First-principles data

Ga2Al3N4P in R3m, C substituting for N (site 3 of 4), 1 in 12 by optB88-vdW => density of electronic states g(E) within roughly 0.4 eV on either side of the Fermi level 0.048 states/eV per atom